DFT results

| compound | space group | method | hole conductivity effective mass (directional harmonic mean) [m_e] |
|---|---|---|---|
| trigonal BaMg2Bi2 | P-3m1, #164 | PBE | 0.102 |